orthorhombic NbO8TaTiV (space group Pmm2) | optB88-vdW (remark: doubtful: the cell and its end members may not have kept one structure) | energy of mixing from TiV2NbO8 and TiTa2NbO8 in the Pm structure -16.07 meV/atom